DFT (PBEsol) run on Zn₃S₂Se (No. 44), cadmium substituting for zinc (CdZn) (next to 2 S and 2 Se), 1 in 15 finished: unit-cell edge length a = 3.872 Å, b = 11.64 Å, c lattice constant = 5.476 Å, average distance from the dopant site to its 4 nearest neighbors = 2.538 Å, atomic volume change ΔΩ/Ω_0 = 1.623 %
DFT (PBE) run on ZrTiSi₂ (No. 31), vanadium substituting for titanium, 1 in 8 finished: unit-cell edge length a = 3.725 Å, b = 6.741 Å, c lattice constant = 5.174 Å, average distance from the dopant site to its 7 nearest neighbors = 2.618 Å, atomic volume change ΔΩ/Ω_0 = -0.693 %
DFT (PBE) run on Pb₄SnS₂Se₃ (No. 166) finished: unit-cell edge length a = 4.312 Å, c lattice constant = 52.82 Å, calculated density = 7.314 g/cm^3, average nearest-neighbor distance = 3.026 Å, smallest interatomic separation = 3.011 Å
DFT (PBEsol) run on Y₂ScGaN₄ (No. 160), lead substituting for gallium (PbGa), 1 in 4 finished: unit-cell edge length a = 3.300 Å, c lattice constant = 31.91 Å, average distance from the dopant site to its 6 nearest neighbors = 2.316 Å, atomic volume change ΔΩ/Ω_0 = 2.287 %